DFT results

At the GW (G0W0 from r2SCAN) level, seleninyl fluoride in Pca21 (at 2 gigapascals) shows a calculated band gap of 6.5 eV.
According to DFT (r2SCAN), Zn3Te2O in Cmc21 has an orientation-averaged phonon thermal conductivity at room temperature of 6.000 W/m-K and a directionally averaged lattice thermal conductivity at room temperature without isotope scattering of 6.166 W/m-K.
At the SevenNet-l3i5+D3(BJ) (machine-learned potential) level, TeSeO4 in C2221 shows an E_form of -0.9 eV/atom.
At the PET-OMAD-S (machine-learned potential) level, AuCu2In in P4/mmm (remark: without LO-TO splitting) shows a highest Γ-point phonon frequency of 185 cm-1.